{"compound": "tetragonal K2TlPO4", "space_group": "I-42m", "method": "DFT-r2SCAN", "remark": "doubtful", "hole effective mass (harmonic mean over directions) [m_e]": 4.757}
{"compound": "orthorhombic Na2SnI3Cl", "space_group": "Amm2", "method": "DFT-PBEsol", "ρ_calc [g/cc]": 3.947, "mean nearest-neighbour (NN) spacing [Å]": 2.951, "lattice parameter along the a axis [Å]": 4.435, "unit-cell edge length b [Å]": 12.02, "c-axis length [Å]": 9.169, "average distance between I and its 4 nearest neighbours [Å]": 3.193}
{"compound": "In3TeSeS2", "space_group": "P-1", "method": "mBEEF", "density of electronic states g(E) within roughly 0.4 eV on either side of the Fermi level [states/eV per atom]": 0.204}
{"compound": "tetragonal Au6Si", "space_group": "P4/mmm", "method": "TM", "density of electronic states g(E) within roughly 0.4 eV on either side of the Fermi level [states/eV per atom]": 0.321}
{"compound": "Zr6CrN7", "space_group": "R-3m", "system": "neutral Cr-on-Zr antisite (site 3 of 3), 42-atom cell", "method": "HSE12s", "remark": "doubtful", "net μ_spin per cell [Bohr magnetons]": 10.26}
{"compound": "monoclinic Sc3Se2S2", "space_group": "C2/m", "system": "(110) surface plane, d_slab = 7.0 Å", "method": "r2SCAN-L", "electron work function [eV]": 3.93}
{"compound": "zinc-blende CdS", "space_group": "F-43m", "system": "Ir substituting for Cd, 1 in 16", "method": "BLYP", "remark": "doubtful", "theoretical largest energy gap near the Fermi level [eV]": 0.208, "expt.": "undoped CdS (sphalerite, F-43m): band gap = 2.42 eV (298 K)"}
{"compound": "kesterite-type copper zinc germanium sulfide", "system": "Ca-on-Zn substitution (CaZn), sublattice concentration 1/5", "method": "DFT-r2SCAN", "lattice parameter along the a axis [Å]": 5.324, "c-axis length [Å]": 10.71, "⟨dNN⟩ (dopant site, 4-fold coordination) [Å]": 2.633, "change in average atomic volume [%]": 2.380}
{"compound": "Ta5Mo2", "space_group": "R-3m", "system": "(0001) surface, 6.5 Å film", "method": "DFT-PBEsol", "electron work function [eV]": 3.71}
{"compound": "cubic TiMoMn4", "space_group": "F-43m", "system": "Cd-on-Mn substitution (CdMn), sublattice concentration 1/16", "method": "DFT-PBEsol", "density of electronic states g(E) within roughly 0.4 eV on either side of the Fermi level [states/eV per atom]": 1.351}
{"compound": "monoclinic KCu3Se2", "space_group": "C2/m", "system": "neutral native K interstitial (K_i), supercell size: 36 atoms, reference: pure elements", "method": "PET-OMAD-S (machine-learned potential)", "E_f [eV]": 1.15}
{"compound": "HfTiGe2O8", "space_group": "Imm2", "system": "neutral H interstitial, 24-atom cell, from the pure elements", "method": "r2SCAN+D3(BJ)-ATM", "remark": "doubtful: it includes the strain energy of another functional's geometry", "E_f [eV]": 0.47}
{"compound": "Ti6V6Cr2Cu", "space_group": "Fmmm", "method": "DFT-r2SCAN", "remark": "doubtful", "average distance between Cr and its 8 nearest neighbours [Å]": 2.694}
{"compound": "KSrBrI2", "space_group": "Cmcm", "system": "neutral I vacancy, 30-atom cell, from the pure elements", "method": "DFT-r2SCAN", "E_f [eV]": 3.98}
{"compound": "tetragonal Zr2IrCo", "space_group": "P4/mmm", "system": "Nb-on-Zr substitution (NbZr), sublattice concentration 1/16", "method": "DFT (LDA)", "remark": "not the ground state", "density of electronic states g(E) within roughly 0.4 eV on either side of the Fermi level [states/eV per atom]": 1.053, "spin polarization near EF [%]": -5.50, "net μ_spin per cell [Bohr magnetons]": 6.298, "largest on-site spin moment [Bohr magnetons]": 0.790}
{"compound": "cubic NbWMo2", "space_group": "F-43m", "system": "(110) surface plane, d_slab = 4.5 Å", "method": "DFT-r2SCAN", "electron work function [eV]": 4.37}
{"compound": "tetragonal La4YSn3", "space_group": "I4/mcm", "system": "(101) surface plane, d_slab = 11.1 Å", "method": "DFT-PBEsol", "theoretical band gap Eg [eV]": 0.00}
{"compound": "tetragonal FeCo4Ga5", "space_group": "P4/mmm", "method": "DFT-r2SCAN", "density of electronic states g(E) within roughly 0.2 eV on either side of the Fermi level [states/eV per atom]": 0.513, "spin polarization near EF [%]": 28.01, "largest on-site spin moment [Bohr magnetons]": 1.757}
{"compound": "Hf2MoN3", "space_group": "P-6m2", "system": "O substituting for N (site 3 of 3), 1 in 24", "method": "r2SCAN+SOC", "density of electronic states g(E) within roughly 0.4 eV on either side of the Fermi level [states/eV per atom]": 0.498}
{"compound": "hexagonal Al2C", "space_group": "P6_3/mmc", "method": "vdW-DF-C09", "ΔEf [eV/atom]": -0.03}
{"compound": "tetragonal InGa2As3", "space_group": "P-4m2", "system": "neutral native Ga interstitial (Ga_i), supercell size: 24 atoms, reference: pure elements", "method": "PBEsol+D3", "remark": "doubtful: it includes the strain energy of another functional's geometry", "E_f [eV]": 2.26}
{"compound": "hexagonal ZrMoN2", "space_group": "P-6m2", "system": "neutral native Mo interstitial (Mo_i), cell size N_atoms = 32", "method": "DFT-PBEsol", "density of electronic states g(E) within roughly 0.4 eV on either side of the Fermi level [states/eV per atom]": 0.465}
{"compound": "tetragonal Mn2Co", "space_group": "I4_1/amd", "system": "(001) surface plane, d_slab = 5.2 Å", "method": "HISS", "remark": "not the ground state", "theoretical band gap Eg [eV]": 0.00}
{"compound": "monoclinic ordered Sc0.25In0.5Al0.25N", "space_group": "P2/m", "method": "DFT-HSE06", "theoretical largest energy gap near the Fermi level [eV]": 2.076, "theoretical HOMO-LUMO energy gap ΔEHL [eV]": 2.076}